Computed values

HfSiO4 [I41/amd], P on Si's site next to Ti on Hf's site, charge -3, spin 1, about C1 symmetry, nucleus: P with 3 O at 1.56 to 1.60 Å and 1 Si at 2.33 Å, part of the defect, 2.88 Å from the atom with the most spin
functional: DD-PBE0 on HSE06 geometries
Voronoi spin population of the atom: 0.011 electrons

diamond cubic Si, defect pair of the lithium interstitial and a substitutional platinum atom, charge 0, spin 1/2, about C1 symmetry, nucleus: Pt with 4 Si at 2.34 to 2.36 Å and 1 Li at 2.50 Å, part of the defect and with the most spin
functional: r2SCAN on HSE06 geometries
remark: the ground state is unsure
Voronoi spin population of the atom: 0.220 electrons